When SnNb3Ti3Sb in R3, no. 146 is calculated with DFT (r2SCAN), the electronic density of states near the Fermi level (within about 0.2 eV) is 1.274 states/eV per atom.

We ran DFT-PBE on L12 Au3Ag in Pm-3m, no. 221 ((001)-plane biaxial strain: +0.5%) and found that its electronic density of states near the Fermi level (within about 0.2 eV) is 0.261 states/eV per atom and its avg. Fermi velocity vF is 10.09 10⁵ m/s.